Simulation summary

According to transition-state theory on r2SCAN+rVV10, the reaction SiH3(NiPr2) → SiH2(NiPr2)* + H* (SiH3(NiPr2) = (diisopropylamino)silane) at a full inhibitor layer of aniline (bound by aniline → C6H6N* + ½ H2; 2.0 per nm²), less one molecule per cell, on clean W(110) (A = 1.48 nm², P = 10 Pa) (remark: not checked against measurements; other bonds change too; with estimated vibrations) has a log10 of the net rate per site in s⁻¹, ignoring competing reactions (150 °C) of 4.3, a log10 of the net rate per site in s⁻¹, ignoring competing reactions (250 °C) of 4.3 and a log10 of the net rate per site in s⁻¹, ignoring competing reactions (350 °C) of 4.3.
At the transition-state theory on rev-vdW-DF2//r2SCAN+rVV10 level, the reaction O-[C3H9Si]* + MoF6 → O-MoF5* + [C3H9Si]F at a full inhibitor layer of (dimethylamino)trimethylsilane (bound by SiMe3(NMe2) + H* → SiC3H9* + C2H7N; 2.8 per nm²), less one molecule per cell, on amorphous SiO2 with 4.1 OH per nm² (1.45 nm² cell, gas at 10 Pa) (remark: not checked against measurements; an unconfirmed saddle; one patch of a glass that a learned potential made; the separated products may be too high; the slab has a lower form; with estimated vibrations) shows a log10 of the net rate per site in s⁻¹, ignoring competing reactions (250 °C) of -14.1, a log10 of the net rate per site in s⁻¹, ignoring competing reactions (400 °C) of -11.0 and a log10 of the net rate per site in s⁻¹, ignoring competing reactions (550 °C) of -9.0.
At the transition-state theory on r2SCAN+rVV10 level, the reaction Ru(dmbd)(CO)3 → Ru(dmbd)(CO)2* + CO (Ru(dmbd)(CO)3 = tricarbonyl(2,3-dimethylbutadiene)ruthenium) on OH- and NH-terminated β-Si<sub>3</sub>N<sub>4</sub>(0001) (6.0 OH/nm², 6.0 NH/nm²) (A = 1.50 nm², P = 10 Pa) (remark: this method missed its lab check on sticking probabilities; the slab has a lower form; with estimated vibrations) shows a log10 of the net rate per site in s⁻¹, ignoring competing reactions (150 °C) of -12.0, a log10 of the net rate per site in s⁻¹, ignoring competing reactions (250 °C) of -9.9, a log10 of the net rate per site in s⁻¹, ignoring competing reactions (350 °C) of -8.5 and a log10 of the net rate per site in s⁻¹, ignoring competing reactions (450 °C) of -7.4.
At the transition-state theory on rev-vdW-DF2//r2SCAN+rVV10 level, the reaction C2H3O2* → C2H3O* + O* at a full inhibitor layer of acetic acid (bound by AcOH → C2H3O2* + ½ H2; 6.7 per nm²) on clean Cu(111) (A = 1.48 nm² per cell) (remark: r2SCAN+rVV10 missed its lab check on layers' densities and losses; faster ways of decomposing weren't searched; the product can fall back, so it assumes a further step that takes 1 s; the products may lie far above their lowest places) shows a log10 of the net rate per site in s⁻¹, ignoring competing reactions (150 °C) of -27.2, a log10 of the net rate per site in s⁻¹, ignoring competing reactions (250 °C) of -22.0, a log10 of the net rate per site in s⁻¹, ignoring competing reactions (350 °C) of -18.5 and a log10 of the net rate per site in s⁻¹, ignoring competing reactions (450 °C) of -15.9.
At the transition-state theory on optB88-vdW//r2SCAN+rVV10 level, the reaction [CO2]H* + RuO4 → [CO2]ORuO2(OH)* at a full inhibitor layer of HCOOH (bound by HCOOH → CHO2* + ½ H2; 5.6 per nm²) on pristine TiN(100) (A = 1.78 nm², P = 10 Pa) (remark: not checked against measurements; its electronic state is in doubt; the adsorbed precursor is ionized, so this holds only at about one per cell; with estimated vibrations) shows a log10 of the net rate per site in s⁻¹, ignoring competing reactions (150 °C) of 2.2, a log10 of the net rate per site in s⁻¹, ignoring competing reactions (250 °C) of 1.7 and a log10 of the net rate per site in s⁻¹, ignoring competing reactions (350 °C) of 1.3.
At the transition-state theory on optB88-vdW//r2SCAN+rVV10 level, the reaction Hf(NMe2)4 → HfC8H24N4(H)* (in which the surface's O-H bond parts, with what it took from the surface in brackets; Hf(NMe2)4 = tetrakis(dimethylamido)hafnium) at a full inhibitor layer of pyrrole (bound by pyrrole + OH* → C4H4N* + H2O; 3.3 per nm²) on amorphous HfO2 with 6.7 OH per nm² (1.19 nm² cell, gas at 10 Pa) (remark: not checked against measurements; from a constrained structure, not a true saddle; one patch of a glass that a learned potential made; the product can fall back, so it assumes a further step that takes 1 s; the top may be a constrained point on the way into the layer; with estimated vibrations) shows a log10 of the net rate per site in s⁻¹, ignoring competing reactions (150 °C) of 0.2, a log10 of the net rate per site in s⁻¹, ignoring competing reactions (250 °C) of -3.8 and a log10 of the net rate per site in s⁻¹, ignoring competing reactions (350 °C) of -6.5.
At the transition-state theory on optB88-vdW//r2SCAN+rVV10 level, the reaction Mo(CO)6 → Mo(CO)5* + CO at a full inhibitor layer of HCOOH (bound by HCOOH + OH* → CHO2* + H2O; 4.5 per nm²), less one molecule per cell, on amorphous Al<sub>2</sub>O<sub>3</sub> surface with an OH density of 7.2 nm⁻² (A = 1.11 nm², P = 10 Pa) (remark: not checked against measurements; one patch of a glass that a learned potential made; the slab has a lower form; with estimated vibrations) shows a log10 of the net rate per site in s⁻¹, ignoring competing reactions (150 °C) of -8.3, a log10 of the net rate per site in s⁻¹, ignoring competing reactions (250 °C) of -6.7 and a log10 of the net rate per site in s⁻¹, ignoring competing reactions (350 °C) of -5.5.
At the transition-state theory on rev-vdW-DF2//r2SCAN+rVV10 level, the reaction RuCp2 → C10H9Ru* + H* (by C-H scission; RuCp2 = bis(cyclopentadienyl)ruthenium) at a full inhibitor layer of aniline (bound by aniline → C6H6N* + ½ H2; 1.9 per nm²) on clean Ru(0001) (A = 1.57 nm², P = 10 Pa) (remark: not checked against measurements; assumes that the H is carried off; with estimated vibrations) shows a log10 of the net rate per site in s⁻¹, ignoring competing reactions (150 °C) of 4.0, a log10 of the net rate per site in s⁻¹, ignoring competing reactions (250 °C) of 3.3 and a log10 of the net rate per site in s⁻¹, ignoring competing reactions (350 °C) of 2.8.
According to transition-state theory on rev-vdW-DF2//r2SCAN+rVV10, the reaction MoO2Cl2 → MoO2Cl* + Cl* at a full inhibitor layer of 1,3-dimethylimidazol-2-ylidene (bound by IMe → C5H7N2* + ½ H2; 2.6 per nm²) on clean Mo(110) (A = 1.54 nm², P = 10 Pa) (remark: not checked against measurements; an unconfirmed saddle; the inhibitors move aside, over an unknown barrier; with estimated vibrations) has a log10 of the net rate per site in s⁻¹, ignoring competing reactions (250 °C) of 4.2, a log10 of the net rate per site in s⁻¹, ignoring competing reactions (400 °C) of 4.2 and a log10 of the net rate per site in s⁻¹, ignoring competing reactions (550 °C) of 3.9.